Computed values

r2SCAN+rVV10 predicts that TlMgAsI6 in P312 has an electrons per atom (filled shells, Tl 6s) of 2.0, a band centre from the valence band top (filled shells, Tl 6s) of -3.94 eV, an electrons per atom (filled shells, Tl 6p) of 1.0, an electrons per atom (filled shells, As 4s) of 2.0, a band centre from the valence band top (filled shells, As 4s) of -10.10 eV and an electrons per atom (filled shells, As 4p) of 2.7.
r2SCAN predicts that VN (vanadium nitride) in I4_1md has an electrons per atom (filled shells, V 3d) of 3.5, a band centre from the valence band top (filled shells, V 3d) of -3.15 eV, an electrons per atom (filled shells, N 2p) of 4.1 and a band centre from the valence band top (filled shells, N 2p) of -5.29 eV.
r2SCAN gives ScTi2Pt2In3 intermetallic in Amm2 an electrons per atom (filled shells, Sc 3d) of 1.9, a band centre from the Fermi level (filled shells, Sc 3d) of -2.57 eV, an electrons per atom (filled shells, Ti 3d) of 2.8, a band centre from the Fermi level (filled shells, Ti 3d) of -2.16 eV, an electrons per atom (filled shells, Pt 5d) of 8.9 and a band centre from the Fermi level (filled shells, Pt 5d) of -4.17 eV.
r2SCAN gives Ti3Zn2Ga in Cmmm an electrons per atom (filled shells, Ti 3d) of 3.1, a band centre from the Fermi level (filled shells, Ti 3d) of -1.65 eV, an electrons per atom (filled shells, Zn 3d) of 9.9, a band centre from the Fermi level (filled shells, Zn 3d) of -7.35 eV, an electrons per atom (filled shells, Ga 4s) of 1.3 and a band centre from the Fermi level (filled shells, Ga 4s) of -6.99 eV.
r2SCAN gives Sc11Fe4 in Fm-3m an electrons per atom (filled shells, Sc 3d) of 1.9, a band centre from the Fermi level (filled shells, Sc 3d) of -1.16 eV, an electrons per atom (filled shells, Fe 3d) of 6.8 and a band centre from the Fermi level (filled shells, Fe 3d) of -1.95 eV.
r2SCAN predicts that MnTa2Te4 in C2/m has an electrons per atom (filled shells, Te 5p) of 4.4 and a band centre from the Fermi level (filled shells, Te 5p) of -3.54 eV.
r2SCAN gives Y2Pd2Pt4P (yttrium palladium platinum phosphide) in I4/mmm an electrons per atom (filled shells, Y 4d) of 1.9, a band centre from the Fermi level (filled shells, Y 4d) of -3.79 eV, an electrons per atom (filled shells, Pd 4d) of 9.3, a band centre from the Fermi level (filled shells, Pd 4d) of -3.65 eV, an electrons per atom (filled shells, Pt 5d) of 9.0 and a band centre from the Fermi level (filled shells, Pt 5d) of -3.84 eV.
r2SCAN+rVV10 predicts that Sc4BiSb3 (scandium bismuth antimonide) in I4/mmm has an electrons per atom (filled shells, Sb 5s) of 1.6, a band centre from the Fermi level (filled shells, Sb 5s) of -9.41 eV, an electrons per atom (filled shells, Sb 5p) of 4.0 and a band centre from the Fermi level (filled shells, Sb 5p) of -2.56 eV.